SrLa5Ga5HfO18 (space group P3)
functional: HSE06
calculated Eg (with SOC): 5.70 eV